First-principles data

According to r2SCAN+rVV10, Bi2 Sr1 Zn1 [I4/mmm] has a formation enthalpy of -0.54 eV per atom. According to HSE06 hybrid DFT, CaF2 [Fm-3m] has a formation enthalpy of -4.08 eV per atom. As measured, CaF2 (Fm-3m) has a formation enthalpy of -1215 kJ/mol (fluorite, 298 K). According to r2SCAN meta-GGA, Sr2P2Se6 [P21/c] has a formation enthalpy of -1.14 eV per atom. According to r2SCAN+U, Al15 Co1 Cu8 O32 [C2/m] has a formation enthalpy of -2.52 eV per atom. At the r2SCAN+rVV10 level, ZrSbSe [C2/m] shows a formation enthalpy of -1.08 eV per atom. At the r2SCAN meta-GGA level, Al1 Sc1 Y1 [P6₃/mmc] shows a formation enthalpy of -0.34 eV per atom. At the r2SCAN meta-GGA level, B10 Ca1 La2 O19 [C2] shows a formation enthalpy of -2.93 eV per atom. At the r2SCANh level, Bi1 In7 Mg16 N32 P8 [Cm] shows a formation enthalpy of -0.83 eV per atom. According to r2SCAN+rVV10, Ba1 Cd3 Ga1 [I4mm] has a formation enthalpy of -0.36 eV per atom. At the GGA-PBEsol level, Ac4 Ge1 Te3 [Cmmm] shows a formation enthalpy of -1.39 eV per atom. At the HSE06 hybrid DFT level, Cu2 In2 S3 Te1 [C2] shows a formation enthalpy of -0.56 eV per atom. According to r2SCAN meta-GGA, Cd1 P1 Pd5 [P4/mmm] has a formation enthalpy of -0.49 eV per atom. According to r2SCAN meta-GGA, 4H-SiC [P6₃mc] has a formation enthalpy of -0.29 eV per atom. Measurements on it find a formation enthalpy of -66.6 kJ/mol (4H). According to r2SCAN+rVV10, Nb1 O4 Tb1 [P2/c] has a formation enthalpy of -3.54 eV per atom. At the r2SCAN+rVV10 level, ordered Rb₀.₅K₀.₅Te [Pmc2₁] shows a formation enthalpy of -1.02 eV per atom. At the r2SCAN+U level, Fe2 O5 Sr3 [Immm] shows a formation enthalpy of -2.46 eV per atom. At the r2SCAN+rVV10 level, NaBi5Nb4O18 [Cm] shows a formation enthalpy of -2.27 eV per atom. According to r2SCAN meta-GGA, Ba3 Ir2 Zn7 [I4/mmm] has a formation enthalpy of -0.31 eV per atom. According to r2SCAN meta-GGA, Cd5 Pd6 Y1 [P2/m] has a formation enthalpy of -0.54 eV per atom. According to r2SCAN+rVV10, TlSeS2 [P1] has a formation enthalpy of -0.11 eV per atom. According to r2SCAN+rVV10, Os1 Si2 Th2 [C2/m] has a formation enthalpy of -0.70 eV per atom. At the r2SCAN meta-GGA level, Fe3 Mo2 Si1 [P6₃/mmc] shows a formation enthalpy of -0.18 eV per atom. According to r2SCAN meta-GGA, As1 Co1 P1 [P2₁/c] has a formation enthalpy of -0.41 eV per atom. According to r2SCAN+rVV10, In1 N4 P1 Zn2 [Pmn2₁] has a formation enthalpy of -0.51 eV per atom.